First-principles data

When P incorporated in place of trivalent Si (bonded to three Si) near the interface of the HfSiO4/Si(001) stack (0.7 Å into the silicon from its upper (001) interface with HfSiO4 (interface 1)) is calculated with DFT-HSE06 (remark: one site in one model; shallow levels aren't counted), the defect charge stable across the Si bandgap is 0.00 e.

When a regular Si atom (as a self-trapping site) near the interface of SiO2 on Si(001) (layer: amorphous SiO2, distance from interface 2: 2.3 Å, bonded atoms: 4 O) is calculated with HISS (remark: one site in one model; shallow levels aren't counted), the defect charge stable across the Si bandgap is 0.00 e.